First-principles data

HfS2 [Pnma] | r²SCAN | Debye average elastic wave velocity (v_m): 2.21 km/s | maximum sound velocity over all directions: 5.59 km/s | speed of the slowest acoustic mode in its slowest direction: 1.04 km/s | longitudinal acoustic impedance of the polycrystalline aggregate: 33.0 MRayl | Cahill minimum thermal conductivity κ_min at room temperature: 0.65 W/m-K